We ran r²SCAN on Li₂TaNbO₆ [Fm-3m, cubic] and found that its heat of formation is -2.74 eV/atom.